First-principles data

According to vdW-DF-cx, VTiN (space group No. 65) (remark: doubtful: it includes the strain energy of another functional's geometry) has an energy of mixing from Ti2N and V2N in the P42/mnm structure of -3.221 meV/atom.